Computed values

| Crystal | Symmetry | System | Functional | Remark | a_iso(²⁷Al) [MHz] | ²⁷Al anisotropic hyperfine constant b (A∥ = a + 2b) [MHz] |
|---|---|---|---|---|---|---|
| wurtzite AlN | P6_3mc | nearest-neighbor Ge_Al–V_N pair, charge +1, spin 1/2, about Cs symmetry, nucleus: Al with 3 N at 1.86 to 1.89 Å, 3.11 Å from the atom with the most spin, mean of 2 alike | PBEsol on HSE06 geometries | the isotropic part lacks core polarization | 113 | 9.29 |